SnBiSe (P3m1), neutral B interstitial (B_{i}), 24-atom cell, from the pure elements; r2SCAN+rVV10; defect formation energy 2.54 eV
PtSe2 (R-3m), sheet, 1 layer; HSEsol; calculated direct gap Eg,dir 2.228 eV
Hf2IrSi2(100) slab (P4/mbm), 6.2 Å film; r2SCAN+SOC; WF 4.15 eV
BaHAt (P4/nmm); r2SCAN meta-GGA; E_form -1.45 eV atom⁻¹
In2Al2N3Sb (Pm), neutral antisite In on the Al sublattice (InAl) (site 4 of 4), 32-atom cell; r2SCAN+SOC; density of states within about 0.4 eV of the Fermi energy 0.118 states/eV per atom
Pb5HgTe6(010) slab (C2/m), 20.3 Å film; HISS; calculated direct gap Eg,dir 0.870 eV
HfZr3InBi (Amm2); r2SCAN meta-GGA; density ρ 9.407 g/cm3; average nearest-neighbor distance 3.089 Å; average distance between Hf and its 14 nearest neighbours 3.312 Å; average distance between Zr and its 14 nearest neighbours 3.311 Å
Sr2RuCuO6 (R3); r2SCAN meta-GGA (remark: doubtful: the cell isn't fully relaxed); E_form -1.92 eV atom⁻¹
AcScTeO6 (P312); DD-RSH-CAM; calculated largest gap near EF 6.636 eV; calculated energy gap between occupied and unoccupied states 6.636 eV
HfNb2Se6 (C2/m); r2SCAN+D3(BJ); E_form -1.13 eV atom⁻¹
Sc4C3 (I-43d), La-on-Sc substitution (LaSc), 1 in 16; M06-SX; calculated largest gap near EF 1.282 eV; calculated energy gap between occupied and unoccupied states 1.282 eV
Rb2KCoH6(110) slab (Fm-3m), 11.7 Å film; BEEF-vdW (remark: doubtful: it includes the strain energy of another functional's geometry); E_surf 0.46 J m⁻²
ordered Hf0.5Zr0.5Cu3 (Pmm2), Au-on-Cu substitution (AuCu) (site 3 of 4), 1 in 24; r2SCAN meta-GGA; substitution energy E_sub -0.55 eV
Ra4TeSH4 (Cmmm); r2SCAN meta-GGA (remark: doubtful); hole eff. mass (directional harmonic avg.) 2.032 mₑ
Zr6CO2 (P-31m), (10-10) surface, 4.9 Å film; DFT (PBEsol); E_surf 1.73 J m⁻²
TaPt2 (Pnma); HISS; calculated bandgap energy 0.00 eV
Pd7CuP2 (I4/mmm); r2SCAN meta-GGA; length of lattice vector a 3.919 Å; c 19.24 Å; density ρ 9.782 g/cm3; average nearest-neighbor distance 2.466 Å; shortest interatomic distance 2.356 Å
Y3Sc2InN6 (C2/m); PET-OMat-S (machine-learned potential); lowest zone-centre optic mode frequency (negative when imaginary) 25.14 cm^-1
Pd2Ni2AgIn5 (P3m1), neutral missing In atom (VIn) (site 5 of 5), 30-atom cell, from the pure elements; HSE06 hybrid DFT (remark: doubtful: it includes the strain energy of another functional's geometry); defect formation energy 2.45 eV
CuTeSeCl (P21/c), sheet, 1 layer; rVV10; valence band maximum below the vacuum level 5.41 eV
Ga2AlPAs2 (Imm2), (010) surface, 5.9 Å film; r2SCAN meta-GGA; average nearest-neighbor distance 2.396 Å; separation of the film's two opposite outermost atomic planes 4.485 Å; shortest interatomic distance 2.345 Å
Pd2NiTe6 (P-31m), neutral Pd vacancy, 27-atom cell; r2SCAN meta-GGA; average outward displacement of the defect's nearest neighbors 0.224 Å; displacement d_max of the most displaced host atom 0.226 Å
SrPdGe3 (I4mm); v2-sregTM; density of states within about 0.4 eV of the Fermi energy 0.333 states/eV per atom
ordered GaSe0.75S0.25 (C2/m), sheet, 1 layer; rVV10 (remark: doubtful); hole eff. mass (directional harmonic avg.) 2.715 mₑ